DFT results

[SOGGA] Eu2Rh2Al8SiGe3 (space group I4mm), at 16 GPa: density of states N(E) averaged over approximately EF ± 0.4 eV = 0.539 states/eV per atom, largest local spin magnetic moment μ_spin = 6.479 μB
[AM05] trigonal C4Mo2NbSi (space group P3m1), ordered, space group P3m1, 20% unlike pairs: density of states N(E) averaged over approximately EF ± 0.4 eV = 0.486 states/eV per atom
[rev-vdW-DF2] monoclinic MnO4 (space group P2/m), NSP calculation: density of states N(E) averaged over approximately EF ± 0.4 eV = 0.676 states/eV per atom, total energy relative to the ferromagnetically initialized calculation = 81.74 meV per Mn atom
[PBEsol] tetragonal MnMoVW (space group P4_2/mmc): density of states N(E) averaged over approximately EF ± 0.4 eV = 0.624 states/eV per atom, energy relative to the F-43m ordering = 9.285 meV atom⁻¹
[HSE06] orthorhombic Ag3Se4Zr (space group Pmm2): density of states N(E) averaged over approximately EF ± 0.4 eV = 0.348 states/eV per atom
[PBEsol] HfGa2-type Al2Ti, under biaxial strain of +1.5% in the (001) plane, other dimensions fixed: density of states N(E) averaged over approximately EF ± 0.4 eV = 0.470 states/eV per atom, E(ε) − E(0) = 5.531 meV atom⁻¹, average in-plane stress (tensile positive) = 3.902 GPa
[HSE06] orthorhombic Fe8MnPd3 (space group Pmmm): density of states N(E) averaged over approximately EF ± 0.4 eV = 0.352 states/eV per atom, spin polarization around the Fermi energy = -31.52 %, largest local spin magnetic moment μ_spin = 4.212 μB
[TASK] orthorhombic NiSiTi (space group Pnma), +2.4% [010]/[001] shear strain: density of states N(E) averaged over approximately EF ± 0.4 eV = 0.425 states/eV per atom
[r2SCAN] trigonal Ag6BiNi3Sn2 (space group P3m1), using the Ni3Cu6Sn2Bi cell parameters: density of states N(E) averaged over approximately EF ± 0.4 eV = 0.335 states/eV per atom
[r2SCAN] Ba3Cu6SiGe2 (space group C2/m), +0.75% biaxial strain in the (001) plane: density of states N(E) averaged over approximately EF ± 0.4 eV = 0.382 states/eV per atom, average in-plane stress (tensile positive) = 1.386 GPa
[TM] orthorhombic O4VW (space group Pmn2_1): density of states N(E) averaged over approximately EF ± 0.4 eV = 0.419 states/eV per atom, spin polarization around the Fermi energy = 38.21 %, largest local spin magnetic moment μ_spin = 1.420 μB
[LAK] hexagonal AlC3Hf4 (space group P6_3/mmc), +1% isotropic strain within the (11-20) plane: density of states N(E) averaged over approximately EF ± 0.4 eV = 0.204 states/eV per atom
[MS0] tetragonal Hf3NiRu2 (space group I4/mmm), ordered, space group I4/mmm, 67% unlike pairs: density of states N(E) averaged over approximately EF ± 0.4 eV = 0.606 states/eV per atom
[r2SCAN] tetragonal Co2Pt5Zr (space group I4/mmm), antiferromagnetic order between adjacent (110) planes: density of states N(E) averaged over approximately EF ± 0.4 eV = 0.644 states/eV per atom, largest local spin magnetic moment μ_spin = 2.248 μB, total energy with respect to the ferromagnetically initialised solution = 84.10 meV per Co atom
[optB86b-vdW] CaCu2O3 (space group Pmmn): density of states N(E) averaged over approximately EF ± 0.4 eV = 0.287 states/eV per atom
[r2SCAN] orthorhombic Pt4Si4TiZr2 (space group Immm), uniaxial [010] strain of -1.2%: density of states N(E) averaged over approximately EF ± 0.4 eV = 0.331 states/eV per atom, E(ε) − E(0) = 1.816 meV atom⁻¹, uniaxial normal stress (compression negative) = -2.986 GPa